With r2SCAN+rVV10 with HSE06 band edges, we obtain for Cmce BaSiN2 (010) grown on Pmc21 AlGaN2 (100) [wurtzite (11-20)] a valence offset (film less substrate) of 2.07 eV and a conduction offset (film less substrate) of 1.82 eV.
Calculations on P4/nmm BaHBr (001) grown on Fm-3m PbSe (100) with r2SCAN+rVV10 with HSE06 band edges yield a valence offset (film less substrate) of -1.76 eV and a conduction offset (film less substrate) of 2.01 eV.
Calculations on F-43m CuI (110) grown on I-42d CuInS2 (101) with r2SCAN+rVV10 with HSE06 band edges yield a valence offset (film less substrate) of 0.381 eV and a conduction offset (film less substrate) of 1.75 eV. Experimentally, the interface of CuI with CuInS2 has a valence band offset of 0.1 eV (in size, core-level XPS).
With r2SCAN+rVV10 with HSE06 band edges, we obtain for Pbcn MgNb2O6 (100) grown on P63/mmc WSe2 (0001) a valence offset (film less substrate) of -1.01 eV and a conduction offset (film less substrate) of 2.75 eV.